HSE06 predicts that the Al_Pt defect (7-fold site) in Nb4 Pt5 Sn5 [P1, No. 1] (1 in 10) (remark: doubtful: it includes the strain energy of another functional's geometry) has a substitutional energy of 3.98 eV.
r2SCAN+SOC predicts that the Pb_Si defect (site 1 of 2) in Ge2 Si1 Sn1 [P-4m2, No. 115] (1 in 8) (remark: doubtful: it includes the strain energy of another functional's geometry) has a substitutional energy of 0.49 eV.
r2SCAN+D3(BJ) predicts that the Zr_In defect (4-fold site) in Al1 In3 Se6 [Cm, No. 8] (1 in 12) has a substitutional energy of -2.06 eV.
PBEsol gives the Sb_Mo defect (site 1 of 3) in Mo3 S1 Se7 W1 [Pm, No. 6] (1 in 12) (remark: doubtful: it includes the strain energy of another functional's geometry) a substitutional energy of 4.69 eV.
SevenNet-l3i5 (machine-learned potential) gives Zn substituting for Al (site 1 of 5) in Sr2AuAl7 [P4mm] (1 in 28) a substitutional energy of 0.02 eV.
PBEsol gives the In_Al defect in Al4 Co1 Fe2 [I4/mmm, No. 139] (1 in 16) a substitutional energy of 1.40 eV.
AM05 gives the Li_Al defect in Al1 Pd2 [Pnma, No. 62] (1 in 8) (remark: doubtful: it includes the strain energy of another functional's geometry) a substitutional energy of 1.33 eV.
r²SCAN gives the S_N defect (next to 3 Hf and 3 Sc) in Hf3 N8 Sc5 [R-3m, No. 166] (1 in 16) a substitutional energy of 2.65 eV.